First-principles data

| compound | space group | case | functional | remark | result |
|---|---|---|---|---|---|
| BeTl$_{2}$SiTe$_{4}$ | I$\bar{4}$2m | - | HISS+SOC | - | computed minimum vertical band gap 0.804 eV; harmonic mean of the directional hole effective masses 0.428 m_e |
| SrSeO$_{3}$ | P2$_{1}$/m | (100)-oriented surface, 8.4 Å thick layer | HSE12 | - | computed minimum vertical band gap 5.766 eV |
| BeSnSb2 | I-42d | (110) surface, 10.7 Å film | v2-sregTM | doubtful: the gap is so narrow that the bands may be crossed or inverted | computed minimum vertical band gap 0.319 eV |
| Cs$_{2}$Ge$_{3}$Te$_{5}$ | C2/m | - | HISS | - | computed minimum vertical band gap 0.524 eV |
| HgSnS | P3m1 | (11$\bar{2}$0)-oriented surface, 5.9 Å thick layer | HSE12 | - | computed minimum vertical band gap 1.928 eV |
| Ga$_{2}$Al$_{5}$N$_{7}$ | C2/m | (001)-oriented surface, 12.8 Å thick layer | HSE12s | - | computed minimum vertical band gap 3.023 eV |
| Ca$_{3}$InN$_{3}$ | Cmcm | (001)-oriented surface, 12.5 Å thick layer | r2SCAN | - | computed minimum vertical band gap 0.557 eV |
| KBiSTe | R3m | (11-20) surface, 8.6 Å film | HSE06 | - | computed minimum vertical band gap 2.401 eV |
| BaSr$_{3}$S$_{4}$ | P4/mmm | (110)-oriented surface, 12.2 Å thick layer | HISS | - | computed minimum vertical band gap 3.715 eV |
| Mg$_{2}$Cd$_{3}$Se$_{2}$Te$_{3}$ | I$\bar{4}$m2 | - | HSE06 | - | computed minimum vertical band gap 1.967 eV |
| Al₃GaInP₅ | #160 | (112̄0) facet, 7.8-Å-thick slab | HSE03 | - | computed minimum vertical band gap 2.132 eV |
| HfAuN | I4/mmm | (100) surface, 3.9 Å film | HSE06 | - | computed minimum vertical band gap 1.229 eV |